DFT results

Ba₃GeO₅ (I4/mcm), (101) surface plane, terminated by a half layer of O over O and Ba, from the bulk band edges | HSE06 hybrid DFT | conduction band minimum below the vacuum level: 0.45 eV